DFT results

[revPBE] CsRbO2 [Imm2] (remark: doubtful: it includes the strain energy of another functional's geometry): alloy formation enthalpy from the Immm parent compounds CsO and RbO = 3.832 meV per atom
[revPBE] CsRb3O4 [C2] (remark: doubtful: it includes the strain energy of another functional's geometry): alloy formation enthalpy from the Immm parent compounds CsO and RbO = 3.161 meV per atom